| Crystal | System | Theory | Remark | Be segregation energy from the middle of the slab, negative values favourable [eV per Be] |
|---|---|---|---|---|
| a free-standing (100) film of 6 cation layers cut from polar orthorhombic (Pca21) Hf0.5Zr0.5O2 | polar axis c, Hf and Zr in alternate planes, 1×2 cell, bare, doped with 1 Be for Hf and 1 O vacancy per 51 Å² cell, dopants in the outermost cation layer at the face with the lower vacuum level before doping | one-shot HSE06 on r2SCAN+rVV10 orbitals and geometries | the same calculation in r2SCAN+rVV10 missed its lab check; the doped film is only metastable with the dopants in the middle; includes a rearrangement of a face with the dopants in the middle | -2.895 |